Within r2SCAN+U, Sr9Ni7O21 [R-3c] (at 300 K) is found to have a cubic forces at classical thermal displacements percent of harmonic of 15, a four phonon percent of heat carrying phonons scattering of 8 and a tunnelling percent of conductivity of 44. Within r²SCAN, Sr₂Fe₃O₃Se₂ [Pbam, no. 55] (at 600 kelvin) is found to have a lattice thermal conductivity of 1.3 W/(m K), an isotopically pure lattice thermal conductivity of 1.3 W/(m K), a lattice thermal conductivity in 100 nm grains of 1.2 W/(m K), a lattice thermal diffusivity of 0.51 mm²/s, an isochoric heat capacity of 2.55 MJ/(m³ K) and a heat capacity weighted anharmonic linewidth percent of frequency of 7.6.